DFT results

We ran transition-state theory on PBEsol on a single Ta adatom on W(211) (remark: the same calculation in r2SCAN+rVV10 missed its lab check on barriers; the prefactor is assumed, and may be tenfold off) and found that its rate per path of exchange with a surface atom (25 °C) is 6.3e-22 s⁻¹, its rate per path of exchange with a surface atom (100 °C) is 3.4e-15 s⁻¹, its rate per path of exchange with a surface atom (250 °C) is 1.6e-07 s⁻¹ and its rate per path of exchange with a surface atom (400 °C) is 0.0029 s⁻¹.
When a single iron atom on the (110) face of copper is calculated with transition-state theory on RPBE with r²SCAN+rVV10's prefactor (remark: the same calculation in r2SCAN+rVV10 missed its lab check on barriers; the adatom is metastable, as it's lower once it enters or rearranges the surface; the prefactor is assumed, and may be tenfold off), the rate per path of exchange with a surface atom (25 °C) is 1e+07 s⁻¹, the rate per path of exchange with a surface atom (100 °C) is 1.3e+08 s⁻¹, the rate per path of exchange with a surface atom (250 °C) is 2.3e+09 s⁻¹ and the rate per path of exchange with a surface atom (400 °C) is 1.1e+10 s⁻¹.
When a single Zn adatom on Au(100) is calculated with transition-state theory on r²SCAN+rVV10 (remark: this method missed its lab check on barriers; a lower route may have been missed; the prefactor is assumed, and may be tenfold off), the rate per path of exchange with a surface atom (25 °C) is 1.8e+08 s⁻¹, the rate per path of exchange with a surface atom (100 °C) is 1.4e+09 s⁻¹, the rate per path of exchange with a surface atom (250 °C) is 1.5e+10 s⁻¹ and the rate per path of exchange with a surface atom (400 °C) is 5.7e+10 s⁻¹.
When a single nickel atom on the (100) face of platinum is calculated with transition-state theory on RPBE with r²SCAN+rVV10's prefactor (remark: the same calculation in r2SCAN+rVV10 missed its lab check on barriers; the prefactor is assumed, and may be tenfold off), the rate per path of exchange with a surface atom (25 °C) is 8300 s⁻¹, the rate per path of exchange with a surface atom (100 °C) is 460000 s⁻¹, the rate per path of exchange with a surface atom (250 °C) is 4.5e+07 s⁻¹ and the rate per path of exchange with a surface atom (400 °C) is 5.7e+08 s⁻¹.